Computed values

compound; space group; system; method; remark; result
Sr3CrN3; P63/m, hexagonal; at 5 GPa; PBE; -; density of states within about 0.4 eV of the Fermi energy 0.298 states/eV per atom
Ir2CoPdSi8; R-3m; -; r²SCAN; -; density of states within about 0.4 eV of the Fermi energy 0.267 states/eV per atom
Co2AgPd; P-6m2, hexagonal; -; PBE; -; "density of states within about 0.4 eV of the Fermi energy 1.119 states/eV per atom; spin polarisation in the vicinity of the Fermi level -73.19 %; largest on-site spin moment 1.936 μ_B"
Au5In; Pmm2; -; LDA; -; density of states within about 0.4 eV of the Fermi energy 0.296 states/eV per atom
Ni3Au2Ag3Sn4; P2/m, monoclinic; -; PBE; -; density of states within about 0.4 eV of the Fermi energy 0.405 states/eV per atom
rhombohedral Sb; R-3m, rhombohedral; -; PBE+rVV10L; doubtful; density of states within about 0.4 eV of the Fermi energy 0.155 states/eV per atom
Ni4P3S5; R3, rhombohedral; -; SCAN; -; density of states within about 0.4 eV of the Fermi energy 0.541 states/eV per atom
Ba3Ti2NbO9; Cmmm, orthorhombic; -; optB88-vdW; doubtful; density of states within about 0.4 eV of the Fermi energy 0.192 states/eV per atom
ZrNbN2; Imma, orthorhombic; -; PBE; -; density of states within about 0.4 eV of the Fermi energy 0.408 states/eV per atom
HfVTi2O8; Cmm2, orthorhombic; +1% biaxial strain in the (100) plane; PBEsol; doubtful: the average over energy may be far from the value at the Fermi level itself, and can even change the other way; density of states within about 0.4 eV of the Fermi energy 0.281 states/eV per atom
Al3B5N8; P3m1; at 3 GPa; PBE+D3(BJ); -; density of states within about 0.4 eV of the Fermi energy 0.191 states/eV per atom
LiPrTl2; R-3m, rhombohedral; -1.2% biaxial strain in the (10-10) plane; PBE; -; "density of states within about 0.4 eV of the Fermi energy 1.627 states/eV per atom; largest on-site spin moment 2.142 μ_B; ΔE vs. the undeformed cell 22.80 meV per atom; direction-averaged in-plane stress σ_ip (positive for tension) -0.634 GPa"
Y2CoZn4Pb4; Pmm2; -; LDA; -; density of states within about 0.4 eV of the Fermi energy 0.503 states/eV per atom
NaMnVF6; P42nm, tetragonal; -; LDA; -; "density of states within about 0.4 eV of the Fermi energy 0.458 states/eV per atom; spin polarisation in the vicinity of the Fermi level 100 %; largest on-site spin moment 4.097 μ_B"
Mn2PtPd; Pmmm, orthorhombic; -; PBE; doubtful: the run may have ended in a false, metastable or unconverged electronic or spin state; density of states within about 0.4 eV of the Fermi energy 0.511 states/eV per atom
LaIBr; P-6m2, hexagonal; -; PBE+D3(BJ); doubtful; density of states within about 0.4 eV of the Fermi energy 0.880 states/eV per atom
Au4In7Sb; Amm2, orthorhombic; at 1 GPa; LAK; -; density of states within about 0.4 eV of the Fermi energy 0.324 states/eV per atom
Ni9Al3C; P4/mmm, tetragonal; at 3 GPa; AM05; -; density of states within about 0.4 eV of the Fermi energy 0.636 states/eV per atom
TaW2MoTe8; Pmm2, orthorhombic; -; r²SCAN; -; density of states within about 0.4 eV of the Fermi energy 0.353 states/eV per atom
HfTi3Si4; P21/m; -2.25% uniaxial strain along [100], other dimensions held; r²SCAN; -; "density of states within about 0.4 eV of the Fermi energy 0.341 states/eV per atom; ΔE vs. the undeformed cell 8.468 meV per atom; longitudinal stress in uniaxial tension (+) or compression (−) -7.805 GPa"
B2NP; P3m1, trigonal; -; PBE+D3(BJ); -; density of states within about 0.4 eV of the Fermi energy 0.221 states/eV per atom
LaSi2; P4132, cubic; on the lattice of SrSi2; PBEsol; -; "density of states within about 0.4 eV of the Fermi energy 0.733 states/eV per atom; elastic constant C11 -62.27 GPa; elastic constant C12 129.9 GPa; elastic constant C44 17.72 GPa"
Ge2Si5C5; Cm, monoclinic; at 4.5 GPa; RPBE; -; density of states within about 0.4 eV of the Fermi energy 0.134 states/eV per atom
MgCr6Al2GaAs3; P-6m2, hexagonal; +1% biaxial strain in the (0001) plane, other dimensions held; TPSS; -; density of states within about 0.4 eV of the Fermi energy 0.705 states/eV per atom
Ru3IrO8; Cmmm; +1% biaxial strain in the (010) plane; WC; -; density of states within about 0.4 eV of the Fermi energy 0.559 states/eV per atom
ordered W0.75Mo0.25Si2; C2/m, monoclinic; +1.5% uniaxial strain along [010]; PBE; -; density of states within about 0.4 eV of the Fermi energy 0.129 states/eV per atom
LiMg14Zr; Amm2; -; PBE; -; density of states within about 0.4 eV of the Fermi energy 0.501 states/eV per atom
NbWCr2N2; P4/nmm, tetragonal; +0.75% biaxial strain in the (100) plane; PBE; -; "density of states within about 0.4 eV of the Fermi energy 0.452 states/eV per atom; ΔE vs. the undeformed cell 1.895 meV per atom; direction-averaged in-plane stress σ_ip (positive for tension) 3.704 GPa"
NbW2MoSe8; Pmm2, orthorhombic; -2.4% uniaxial strain along [001]; MS2; doubtful: the average over energy may be far from the value at the Fermi level itself, and can even change the other way; density of states within about 0.4 eV of the Fermi energy 0.266 states/eV per atom
InB2N3; R32, rhombohedral; -; LDA; -; density of states within about 0.4 eV of the Fermi energy 0.279 states/eV per atom
NbTiSi4; C2/m; +1.5% biaxial strain in the (001) plane; PBEsol; -; "density of states within about 0.4 eV of the Fermi energy 0.416 states/eV per atom; ΔE vs. the undeformed cell 5.276 meV per atom; direction-averaged in-plane stress σ_ip (positive for tension) 3.552 GPa"
Ir2CoNi5Si8; Pm, monoclinic; -2% uniaxial strain along [010]; PBE; -; "density of states within about 0.4 eV of the Fermi energy 0.331 states/eV per atom; ΔE vs. the undeformed cell 0.972 meV per atom; longitudinal stress in uniaxial tension (+) or compression (−) -1.456 GPa"